trigonal Zr3PtS3Se5 in P3m1
functional: rev-vdW-DF2
remark: doubtful: it includes the strain energy of another functional's geometry
enthalpy of formation: -1.21 eV atom⁻¹

tetragonal FeMn4Ni4 in I4/mmm
functional: BLYP
remark: not the ground state; doubtful: it includes the strain energy of another functional's geometry
enthalpy of formation: 0.09 eV atom⁻¹

rhombohedral Ru2CoAl4 in R-3m
functional: r2SCAN
enthalpy of formation: -0.49 eV atom⁻¹

PdNiAuSn in I-4m2
functional: PBEsol
enthalpy of formation: -0.24 eV atom⁻¹

trigonal indium thiobromide in P3m1
functional: r2SCAN+D3(BJ)
enthalpy of formation: -1.01 eV atom⁻¹

Ca2YS3 in P-3m1
functional: LDA
enthalpy of formation: -2.34 eV atom⁻¹

orthorhombic GaAlB2As4 in Amm2
functional: r2SCAN
enthalpy of formation: -0.11 eV atom⁻¹

MgCd2ZnSe4 in Pm
functional: r2SCAN
enthalpy of formation: -0.94 eV atom⁻¹